At the r²SCAN on HSE06 geometries level, the (Hᵢ + Y_Al) complex in alpha-alumina (R3̄c) (charge 0, spin 1/2, about C1 symmetry, nucleus: O with 4 Al at 1.86 to 1.98 Å and 1 H at 2.01 Å, 2.01 Å from the atom with the most spin) (remark: this charge is never the stable one) shows an eQV_zz/h at the ¹⁷O nucleus of 2.22 MHz and an integrated spin magnetization in the atom's Voronoi volume of 0.057 electrons.